Computed values

According to rev-vdW-DF2, the reaction Ru(PhEt)(chd)* → Ru(cyclo[CH2CHCHCHCHCH])(PhEt)* + H* on Ru(0001) precovered with 10.1 H per nm² (1.59 nm² cell, PhEt: ethylbenzene, chd: 1,3-cyclohexadiene) (remark: this method missed its lab check on clean surfaces' barriers; the search may have missed a lower arrangement of the layer; any barrier to entering the layer is left out) has a transition-state energy relative to the gas-phase reactant of -0.40 eV. At the r²SCAN on HSE06 geometries level, a boron-for-silicon substitution (B_Si) in sinoite (Si₂N₂O) (charge +1, spin 1, about C1 symmetry, nucleus: Si with 1 O at 1.61 Å and 3 N at 1.70 to 1.82 Å, 3.4 Å from the atom with the most spin, mean of 2 alike) (remark: the isotropic part lacks core polarization) shows an isotropic ²⁹Si hyperfine parameter A_iso of 12.9 MHz and a ²⁹Si dipolar hyperfine coupling T (A∥ = a_iso + 2T) of -0.27 MHz. According to RPBE ΔSCF on r²SCAN+rVV10 geometries, a C atom (bonded to H, 2 C and Mg, and to Ti of the surface) of intact adsorbed MgCp2 on clean (001)-oriented C54 TiSi₂ surface (at a coverage of 0.64/nm²) (remark: not checked against measurements; the thin slab distorts; the surface is metastable, as it has a lower form; partly dissociated, with a bond stretched by over 18%) has a core-level C 1s binding-energy shift (relative to C bonded to H, 2 C and Mg in gaseous MgCp2, after adding the adsorbate-free surface's work function) of -1.82 eV. At the r²SCAN-D4//ωB97X-D3(BJ) level, the gas-phase dissociative electron attachment e⁻ + MoCl3(NEt2) → MoCl2(NEt2)⁻ + Cl (remark: not checked against measurements) shows a thermochemical threshold E_th(0 K) of 2.45 eV. According to harmonic transition-state theory on RPBE//rev-vdW-DF2, the reaction Mo(EtCp)* → Mo(cyclo[C(CH2CH2)CHCHCHCH])* + H* on Mo(110) has a log10 of the rate constant of the forward reaction in s⁻¹ at 200 °C of 4.5, a log10 of the rate constant of the forward reaction in s⁻¹ at 300 °C of 5.9, a log10 of the rate constant of the forward reaction in s⁻¹ at 400 °C of 6.9 and a log₁₀(k_−1/s⁻¹), reverse step, per site with θ = 1 for each reacting adsorbate, T = 300 °C of 4.1. According to ωB97M-V//ωB97X-D3(BJ), the gas-phase dissociation MoCp2H2⁻ → MoCpH2 + Cp⁻ (remark: not checked against measurements; the ion is at best metastable) has a 0 K dissociation energy of 2.59 eV. According to transition-state theory on r²SCAN+rVV10, H2 adsorbed on bare RuO2(110) (1.18 nm² cell, gas at 10 Pa) (remark: r2SCAN+rVV10's magnetism here may be an artefact) has a log10 of the equilibrium fractional coverage by the intact molecule at 250 °C, ignoring reactions of -6.2. According to r²SCAN, a bismuth-for-silicon substitution (Bi_Si) in alpha-quartz SiO₂ (global-minimum configuration found for each charge state) (remark: not checked against measurements) has a relaxation volume ΔV_rel of the 0 charge state of 21.5 Å³. At the LAK on r²SCAN geometries level, a Ga atom (neighbours O at 1.83, 1.84 and 1.88 Å; H at 1.65 Å; nearest metal In at 3.02 Å; 1.65 Å from the defect) at an O vacancy holding one H (charge +1; as H on metal; the missing O was bonded to 2 In, 1 Ga and 1 Zn; nearest metals Ga at 1.8 Å, In at 2.2 Å, In at 2.6 Å, Zn at 3.6 Å and Zn at 3.7 Å) in low-density amorphous InGaZnO₄ (5.53 g/cm³) (remark: such values missed their lab check; a learned potential made the glass; includes a lasting rearrangement of the glass) shows a ⁷¹Ga C_Q of 12.9 MHz and an EFG asymmetry parameter η of 0.77. According to LAK + Boltzmann transport with a constant mean free path, tetragonal Be12 Ta1 (I4/mmm) (r2SCAN lattice parameters and atomic positions) (remark: not checked against measurements) has a three-axis-averaged transverse orbital Δρ/ρ(0) at Bℓ = 100 T nm (ℓ the mean free path) of 2.5 %, a three-axis-averaged transverse orbital Δρ/ρ(0) at Bℓ = 1000 T nm (ℓ the mean free path) of 49 %, an orbital Δρ/ρ (B ∥ I, three-axis average, Bℓ = 100 T nm) of 1.1 % and an orbital Δρ/ρ (B ∥ I, three-axis average, Bℓ = 1000 T nm) of 27 %. According to LDA on r²SCAN+rVV10 geometries, a shorted capacitor of polar (Pca21) Hf0.5Zr0.5O2 (111) between V(111) electrodes (6 cation planes thick, ordered alloy, bcc V strained to fit the film, abrupt single-domain model, polarization counted from cubic fluorite) (remark: the same calculation in HSE06 missed its lab check; an electrode reconstructed) has a conduction-band offset from the electrode Fermi level (P away from the interface) of 0.77 eV, an electron Schottky barrier height with polarization pointing toward the interface of 0.93 eV, a hole barrier height for polarization directed away from the interface of 3.18 eV and a φ_Bp at the interface where P points from the film into the electrode of 3.02 eV. At the r²SCAN+rVV10 level, a free-standing (001) film of 6 cation layers cut from brookite (Pbca) TiO2 (indexed on a 9.2 × 5.4 × 5.1 Å cell, bare) (remark: not checked against measurements) shows an effective co-ordination number of cation layer 1, counting inwards from each face and averaging the two of 4.2, an effective co-ordination number of cation layer 2, counting inwards from each face and averaging the two of 5.1 and an effective co-ordination number of cation layer 3, counting inwards from each face and averaging the two of 5.7. At the PBE0-D3(BJ) level, the gas-phase reaction BH2(NiPr2) → BH3 + iPrN=CMe2 (remark: not checked against measurements) shows a reaction enthalpy at 298 K of 238.3 kJ mol⁻¹ and an entropy change of the reaction at 298 K and 1 bar of 176 J/(mol K). According to dielectric-dependent r²SCAN hybrid on r²SCAN geometries, Fe on Si's site at the 30° Shockley partial in Si (Fd-3m) (Burgers vector 1/6⟨112⟩, line along ⟨110⟩, glide plane (111), core structure: glide set, with its core atoms paired along the line, one defect per 15.4 Å of line) (remark: the same calculation in r2SCAN missed its lab check) has a defect–dislocation interaction energy at defect charge q = -1, with attraction counted as positive of 0.79 eV. At the B2GP-PLYP-D3(BJ)//ωB97X-D3(BJ) level, the gas-phase dissociative electron attachment e⁻ + (SiH3)2O → SiH2(OSiH3)⁻ + H (remark: not checked against measurements) shows a thermochemical threshold E_th(0 K) of 2.52 eV. At the LDA level, gadolinium-doped tetragonal ZrO₂ (space group P42/nmc) with Gd on 18.8% of its cation sites and compensating vacancies on 4.69% of its O sites (fully relaxed, single Zr₂₆Gd₆O₆₁ SQS) (remark: the same calculation in r2SCAN+rVV10 missed its lab check; the polar phase is strongly distorted; a more distorted form of the stress-free polar phase is lower; nearer to cubic than to tetragonal) shows an energy difference from the polar Pca2_1 phase, E − E(Pca2_1) of -87.2 meV per formula unit. At the transition-state theory on rev-vdW-DF2 with r²SCAN+rVV10's prefactor level, a single Cl adatom on clean TiN(100) (remark: the same calculation in r2SCAN+rVV10 missed its lab check on barriers; the program warned about an electronic state) shows a surface-diffusion hop rate per path, lowest-barrier direction, 25 °C of 1.3e+07 s⁻¹, a surface-diffusion hop rate per path, lowest-barrier direction, 100 °C of 1.5e+08 s⁻¹, a surface-diffusion hop rate per path, lowest-barrier direction, 250 °C of 2.3e+09 s⁻¹ and a surface-diffusion hop rate per path, lowest-barrier direction, 400 °C of 1.1e+10 s⁻¹. According to GGA-PBEsol, the helium interstitial (Heᵢ) in monoclinic Ga₂O₃ (at the lowest point of the migration energy curve) (remark: not checked against measurements) has a minimum principal component of the elastic dipole tensor for q = 0 (positive = expansive) of 2.2 eV, an intermediate eigenvalue of the elastic dipole tensor in charge state 0 (positive for lattice expansion) of 5.7 eV and a largest principal value of the elastic dipole tensor in charge state 0 (positive for lattice expansion) of 7.2 eV. According to HSE06 on r²SCAN geometries, an O atom (bonded to 2 In and 1 Ga; to 3 In and 1 Ga without the defect; 2.74 Å from the defect) at interstitial H (charge -1; as H on metal; nearest metals Zn at 1.9 Å, In at 1.9 Å, Ga at 2.6 Å, In at 2.8 Å and Zn at 2.8 Å) in amorphous multicomponent oxide with In, Ga and Zn cations in a mole ratio of 1:3:2 (remark: such values missed their lab check; a learned potential made the glass; usually not the lowest form at this charge; includes a lasting rearrangement of the glass) has a C_Q(¹⁷O) of 4.19 MHz. According to optB88-vdW//rev-vdW-DF2, dissociation of adsorbed CH₂NCH₂ into adsorbed CH₂NCH and an adsorbed H atom on Ni-terminated δ-Ni₂Si(100) (axes b < a < c) (remark: the same calculation in rev-vdW-DF2 missed its lab check) has a reaction barrier measured from the adsorbed reactant of 0.91 eV. At the r²SCAN ΔSCF on r²SCAN+rVV10 geometries level, a surface Si atom (bonded to 2 Si and Ge, and to O of the adsorbate; 0.7 Å below the adsorbate-free surface's top heavy atom) beside intact adsorbed acetic acid on bare Si0.5Ge0.5(100), with buckled dimers (p(2×2)) (coverage 0.82 per nm²) (remark: one random arrangement of the alloy) shows an E_B(Si 2p3/2) (adsorbate-free surface E_vac = 0, calibrated to one experimental line) of 105.07 eV, a Si 2p3/2 binding energy shift relative to the substrate peak of 0.86 eV, a Si 2p3/2 XPS shift due to initial-state effects, measured from the substrate's own peak of 0.63 eV and a final-state component of the Si 2p3/2 CLS (referenced to the substrate line) of 0.23 eV. According to HSE, a Si atom (bonded to 1 O at 1.65 Å and 3 C at 1.84 to 1.89 Å; 1.9 Å from the defect's centre; 0.8 Å into the 4H-SiC from the interface) at a C dangling bond (backed by three Si) (charge 0; spin moment 1 μB; 0.9 Å into the 4H-SiC from the interface) in a stack of SiO₂/4H-SiC(11-20) interface (remark: one small model of the interface) has an IAO-derived net atomic charge q(Si) in the ground state of 1.27 e. At the HSE06 + Boltzmann transport with a constant mean free path level, tetragonal P2 Pd2 Sr1 (I4/mmm) (r2SCAN lattice parameters and atomic positions) (remark: not checked against measurements) shows a three-axis-averaged transverse orbital Δρ/ρ(0) at Bℓ = 100 T nm (ℓ the mean free path) of 0.26 %, a three-axis-averaged transverse orbital Δρ/ρ(0) at Bℓ = 1000 T nm (ℓ the mean free path) of 13 %, an orbital Δρ/ρ (B ∥ I, three-axis average, Bℓ = 100 T nm) of 0.19 % and an orbital Δρ/ρ (B ∥ I, three-axis average, Bℓ = 1000 T nm) of 11 %. According to HSE06 on r²SCAN geometries, an O atom (bonded to 2 In and 1 Ga; 3.12 Å from the defect) at interstitial H (charge -1; as H on metal; nearest metals Ga at 1.6 Å, In at 2.2 Å, Zn at 2.5 Å, In at 3.4 Å and Ga at 3.5 Å) in amorphous multicomponent oxide with In, Ga and Zn cations in a mole ratio of 1:1:4 (remark: such values missed their lab check; a learned potential made the glass; usually not the lowest form at this charge; includes a lasting rearrangement of the glass) has a C_Q(¹⁷O) of 4.47 MHz. According to GGA-PBEsol, magnesium-doped tetragonal ZrO₂ (space group P42/nmc) with Mg on 3.12% of its cation sites and compensating vacancies on 1.56% of its O sites (ε_xx = ε_yy = -3% referred to the polar phase's (001) plane, this phase's own lowest-energy orientation, one SQS realization, Zr₃₁MgO₆₃) (remark: the same calculation in r2SCAN+rVV10 missed its lab check) has an energy referenced to the polar Pca21 film of -19.5 meV per formula unit. According to r²SCAN+rVV10, an unsupported (111) nanosheet comprising 5 cationic layers of orthorhombic Pca21-HfO₂ (polar axis along c, 2 O per surface replaced by 2 F each, per 45 Å² cell) (remark: not checked against measurements; it may have no barrier to the lower form; only metastable) has a mean cation–anion bond length in cation layer 1 (numbered from the positively polarized face) of 2.088 Å, a mean cation–anion bond length in cation layer 2 (numbered from the positively polarized face) of 2.119 Å, a mean cation–anion bond length in cation layer 3 (numbered from the positively polarized face) of 2.121 Å, a mean cation–anion bond length in cation layer 4 (numbered from the positively polarized face) of 2.120 Å and a mean cation–anion bond length in cation layer 5 (numbered from the positively polarized face) of 2.087 Å. At the r²SCAN+rVV10 with PBEsol's Born charges and ε∞ level, perovskite SrTiO₃:Ba (4 Ba_Sr per 8 f.u.) (one quasi-random cell, (110) film at +2% biaxial strain, space group Cc, pseudocubic axes a ≤ b, single domain at 0 K and fixed strain) (remark: this method missed its lab check; for one orientation of the dopants; the cell is polar, so this may be a frozen ferroelectric's response; omits the quantum motion that keeps real SrTiO3 non-polar) shows a smallest eigenvalue of the static dielectric tensor of 31.6, an intermediate principal static relative permittivity of 71.1 and a largest principal component of the total (electronic + ionic) static dielectric tensor of 79.4. According to B3LYP-D4/C-PCM with no outer waters, the monoanion [Ru(HO₂)(OH)₄(H₂O)]⁻ in water solution (octahedral, triplet, ligand bound by 1 O, protonated at O; ligand, in any protonation state: peroxide) has a highest harmonic frequency of 3797 cm⁻¹. At the HSE06 on r²SCAN geometries level, a Ga atom (bonded to 5 O; 2.88 Å from the defect) at an O vacancy holding two H (charge 0; as two H on metals; the missing O was bonded to 2 Ga and 2 Zn; nearest metals Zn at 1.8 Å, Ga at 2.0 Å, Ga at 2.1 Å, Zn at 2.3 Å and Ga at 3.3 Å) in amorphous GaZnO_x (Ga/Zn = 5/1) (remark: such values missed their lab check; a learned potential made the glass) shows a ⁷¹Ga C_Q of -21.6 MHz. At the r²SCAN+rVV10 level, initially unpassivated silver (100) surface with bromine adsorbed to an areal density of 9.0 atoms/nm² (simulation cell with a 1.33 nm² cross-section parallel to the surface) (remark: a rebuilt layer, which a real surface needn't reach) shows a back-bond scission count per cell of 20. According to r²SCAN, an O atom (bonded to 1 In and 2 Ga; 3.47 Å from the defect) at interstitial H (charge +1; as a hydroxyl; nearest metals Ga at 2.5 Å, Ga at 2.6 Å, In at 2.7 Å, In at 3.0 Å and In at 3.0 Å) in amorphous In-Ga oxide (In:Ga = 1:1) (remark: such values missed their lab check; a learned potential made the glass) has a C_Q(¹⁷O) of 6.51 MHz and an EFG asymmetry parameter η of 0.33. At the r²SCAN with half a core hole level, an O atom (neighbours Zn at 1.96 Å (which has 4 O), In at 2.09 Å (6 O), In at 2.10 Å (6 O)) in amorphous multicomponent oxide with In, Ga and Zn cations in a mole ratio of 2:1:1 (quenched structure 2, no defects, broadening of 1 eV, energy axis shifted so the ZnO peak matches experiment) (remark: not checked against measurements; a learned potential made the glass) shows a X-ray absorption cross-section σ at O K-edge peak 1 of 3 of 1.02 Mb, a peak absorption cross section at the oxygen K edge (2nd peak out of 3) of 1.17 Mb and an oxygen K-edge X-ray absorption cross section at peak 3 of 3 of 0.39 Mb.